DFT results

r2SCAN+rVV10 run on NbS2Cl2 (space group C2/m, monoclinic) finished: hole DOS effective mass = 4.1 m_0, effective density of states at the valence band edge at 300 K = 2.1e+20 cm^-3, energy separation between the two highest valence bands = 0.89 eV
r²SCAN run on ZrMoZn4 (space group F-43m, cubic) finished: unscreened Drude plasma frequency ħω_p = 2.40 eV, energy of the lowest-lying plasmon = 15.56 eV, solar absorptance of an opaque sample = 45 %, visible light transmission (VLT) through a 10 nm film = 20 %, avg. Im ε_inter for λ from 800 to 2500 nm = 38